Relaxed structures from a DFT study of the reaction Ru(CO)* → Ru* + CO* on Al-terminated RuAl(100) precovered with 16.7 O per nm²

They can include metastable forms and reference structures, such as a clean host or a free molecule. Learned potentials proposed many of the starting structures, and made any amorphous part.

A slab (Al48O18Ru36), relaxed in rev-vdW-DF2 with the first 48 atoms held:
102
Lattice="10.7907 0 0 -4.1503 9.9606 0 0 0 27.5" pbc="T T F"
Al 0 0 6
Al 4.15 0.83 6
Al 8.3 1.66 6
Al 1.66 2.49 6
Al 5.81 3.32 6
Al -0.83 4.15 6
Al 3.32 4.98 6
Al 7.471 5.81 6
Al 0.83 6.64 6
Al 4.98 7.471 6
Al -1.66 8.3 6
Al 2.49 9.131 6
Ru 2.075 0.415 7.496
Ru 6.225 1.245 7.496
Ru -0.415 2.075 7.496
Ru 3.735 2.905 7.496
Ru 7.886 3.735 7.496
Ru 1.245 4.565 7.496
Ru 5.395 5.395 7.496
Ru -1.245 6.225 7.496
Ru 2.905 7.056 7.496
Ru 7.055 7.886 7.496
Ru 0.415 8.716 7.496
Ru 4.565 9.546 7.496
Al 0 0 8.993
Al 4.15 0.83 8.993
Al 8.3 1.66 8.993
Al 1.66 2.49 8.993
Al 5.81 3.32 8.993
Al -0.83 4.15 8.993
Al 3.32 4.98 8.993
Al 7.471 5.81 8.993
Al 0.83 6.64 8.993
Al 4.98 7.471 8.993
Al -1.66 8.3 8.993
Al 2.49 9.131 8.993
Ru 2.075 0.415 10.489
Ru 6.225 1.245 10.489
Ru -0.415 2.075 10.489
Ru 3.735 2.905 10.489
Ru 7.886 3.735 10.489
Ru 1.245 4.565 10.489
Ru 5.395 5.395 10.489
Ru -1.245 6.225 10.489
Ru 2.905 7.056 10.489
Ru 7.055 7.886 10.489
Ru 0.415 8.716 10.489
Ru 4.565 9.546 10.489
Al 4.122 0.851 11.918
Al 5.798 3.326 11.901
Al -0.842 4.137 11.925
Al 3.293 5.02 11.892
Al 7.477 5.793 11.921
Al 0.832 6.637 11.916
Al -1.619 8.273 11.945
Al 8.229 1.59 11.961
Al 1.582 2.458 12.032
Al 5.033 7.518 11.95
Al 2.538 9.182 12.003
Al -4.118 9.941 12.063
Ru 3.716 3.045 13.339
Ru 6.075 1.319 13.378
Ru -0.656 2.089 13.428
Ru 7.815 3.711 13.404
Ru 1.23 4.606 13.45
Ru 5.353 5.407 13.435
Ru 2.937 7.062 13.395
Ru 7.15 7.782 13.404
Ru 2.206 0.406 13.507
Ru -1.171 6.108 13.451
Ru 0.441 8.703 13.454
Ru 4.633 9.454 13.614
Al 8.048 1.6 14.837
O 4.238 6.355 14.849
O 1.6 7.706 14.846
O 6.489 4.379 14.896
O -2.496 6.787 14.895
O 2.59 4.034 15.015
O -0.784 9.429 15.078
Al 0.262 0.629 15.201
O 0.139 5.21 15.151
Al 2.314 2.284 15.408
Al -0.63 3.575 15.548
O 6.369 1.692 15.619
Al 5.254 3.15 15.713
Al 4.863 0.412 15.824
Al 5.89 7.84 15.81
Al -1.891 8.212 15.906
Al 7.566 5.402 15.99
O 4.387 8.78 15.96
Al 3.462 5.281 16.079
Al 0.652 6.653 16.099
O 3.884 1.862 16.164
O 0.646 2.269 16.154
O -3.492 9.102 16.151
Al 2.739 8.258 16.271
O 8.745 4.16 16.391
O 4.638 4.316 16.834
O 2.342 6.49 16.817
O 6.532 6.552 16.765
O -0.733 7.337 16.839
O 1.574 9.337 16.895
